Calculated properties

formula, space group, method, formation energy [eV/atom]
D019 Ti3In, P63/mmc, PBEsol, -0.16
tetragonal Mg2SnGeSb4, I-4, HSE06, -0.17
orthorhombic ZnAlB6, Cmce, r²SCAN, 0.17
Zn2SiSe4, I-4, r2SCAN+rVV10, -0.68
B2P2O7F2, P3, r²SCAN, -2.53
rhombohedral NiCr(BO3)2, R-3, r2SCAN+U, -2.18
triclinic Ag3Cu8AuO6, P-1, r2SCAN+U, -0.46
Tl3TaS2, P-6m2, r2SCAN+rVV10, -0.67